[r2SCAN+rVV10 on rev-vdW-DF2 geometries] Rh(111) (clean surface), ordered monolayer of the thiol C6H5F9S (R-SH → RS* + ½ H2, R = 1H,1H,2H,2H-perfluorohexyl), 2.3 molecules per nm², 1 per cell (remark: this kind of calculation missed its lab check; such changes were mostly too negative): change in work function on coating = -0.05 eV
[harmonic transition-state theory on RPBE//rev-vdW-DF2] SiClN(C(CH3)(NCH3))(CH3)* → Me-amd* + SiCl* on the Co/Si-terminated CoSi2(110) surface, Me-amd: N,N'-dimethylacetamidinate: log10 of the forward rate constant in s⁻¹ (200 °C) = 10.3, log10 of the forward rate constant in s⁻¹ (300 °C) = 10.8, log10 of the forward rate constant in s⁻¹ (400 °C) = 11.2, log10 of the backward rate constant in s⁻¹ (300 °C, per site at unit coverages) = 1.6
[r2SCAN+rVV10 on rescaled PBEsol geometries] RuAl (Pm-3m), adsorbed atomic H on the (110) surface, unreconstructed, with the step along [1-11], on the vicinal (5 4 -1) surface with terraces 10.9 Å wide, one H per 10.3 Å of step, with H at the step, bonded to 1 Ru of the step's foot and 1 Ru of the terrace (remark: not checked against measurements; run without spin, though a magnetic state may lie lower): energy relative to its best terrace site = 0.06 eV
[rev-vdW-DF2] CHOH adsorbed on Ru(0001) precovered with 3.1 Me-amd per nm², 1.59 nm² cell, Me-amd: N,N'-dimethylacetamidinate (remark: an adsorbed state may be short-lived): net Bader charge on the adsorbate = -0.46 e, work function change on adsorption = -0.03 eV, highest harmonic wavenumber of the adsorbate = 2831 cm-1
[PBEsol on rescaled r2SCAN geometries] tantalum carbide (TaC) (Fm-3m, #225), freestanding 1.34 nm (100) film, 6 atomic layers (remark: this method missed its lab check on elements' work functions): work function = 3.73 eV
[rev-vdW-DF2] IrF6 adsorbed on Si-terminated IrSi(011) (axes b < a < c) precovered with 10.2 H per nm², 1.57 nm² cell (remark: this method missed its lab check on clean surfaces; it may split as it lands): change in adsorption energy from the clean surface (positive if weaker) = 0.34 eV
[PBEsol + SOC + Landauer transport] Ru at the Σ3 STGB (boundary plane (111), tilt axis [1-10]) in bcc W, substituting for W, 5.75 solute atoms per nm² (remark: the same calculation in r2SCAN missed its lab check on pure metals' clean boundaries; may not be converged): specific resistance added to the clean boundary's = 0.84 fΩ m², specific resistance = 2.29 fΩ m², mean electron reflection probability = 64.5 %, Landauer conductance per area = 0.2822 ×10¹⁵ S/m²
[ωB97M-V/SMD//B3LYP-D4] the aqueous cleavage of the Si-O bond of Si(CH3)(OH)2-OH (a cluster model of a low-k organosilicate) by water (helped by H3PO4), 3 further explicit waters, etchant at 1 mol/L, associative path (remark: this method missed its lab check): Gibbs energy of the reactant complex relative to the separated reactants (25 °C) = 17.7 kJ/mol, Gibbs energy of the intermediate relative to the separated reactants (adduct, 25 °C) = 78.3 kJ/mol, Gibbs energy of the second transition state relative to the separated reactants (Si-O breaks and 2 H transfers, 25 °C) = 83.2 kJ/mol, Gibbs energy of the product complex relative to the separated reactants (25 °C) = 24.0 kJ/mol